First-principles data

| Compound | Symmetry | System | Theory | WF [eV] |
|---|---|---|---|---|
| Ti₅Si₄(101) surface | Pnma, #62 | - | r2SCAN | 4.11 |
| half-Heusler HfIrBi(110) surface | F-43m, #216 | - | r²SCAN+rVV10 | 4.09 |
| NaC₆(001) surface | Immm, #71 | - | r2SCAN | 2.73 |
| Ti₂Be₂C₃(0001) surface | P-3m1, #164 | - | r2SCAN | 3.69 |
| TaPdPt₂(114) surface | I4/mmm, #139 | - | r2SCAN | 4.63 |
| Cs₂Au₃(013) surface | Immm, #71 | - | r²SCAN+rVV10 | 1.90 |
| Cu₃Se₄(10-14) surface | R-3m, #166 | - | r²SCAN+rVV10 | 5.61 |
| Zr₉S₂(010) surface | P2₁/c, #14 | - | PBEsol | 3.46 |
| LiYAlB₆(010) surface | Pmma, #51 | - | r2SCAN | 3.41 |
| TaWSi₄(103) surface | P4/mmm, #123 | - | r²SCAN+rVV10 | 4.42 |
| ScTaB₄(112) surface | Immm, #71 | - | r2SCAN | 4.23 |
| MgNi₃O₇(11-20) surface | P6₃, #173 | non-spin-polarized | r2SCAN | 5.99 |
| Ta₅SiSb₂(110) surface | I4/mcm, #140 | - | r²SCAN+rVV10 | 4.30 |
| Nb₃CN(012) surface | Fddd, #70 | - | r2SCAN | 3.53 |
| Fe₄Ni₃(221) surface | P-1, #2 | - | r2SCAN | 4.89 |
| CaIn₅Pb₂(001) surface | P4/mmm, #123 | - | r2SCAN | 3.74 |